First-principles data

cubic Ga<sub>7</sub>AlAs<sub>8</sub> [F-43m], Ni at the Al position (Ni<sub>Al</sub>), ordered alloy
functional: HSE06 hybrid DFT
r<sub>min</sub>(Ni–As), charge state q = 0: 2.37 angstrom
off-center displacement of Ni (charge state 0): 0.07 angstrom
r<sub>min</sub>(Ni–As), charge state q = -1: 2.40 angstrom
off-center displacement of Ni (charge state -1): 0.09 angstrom
r<sub>min</sub>(Ni–As), charge state q = -2: 2.35 angstrom
off-center displacement of Ni (charge state -2): 0.08 angstrom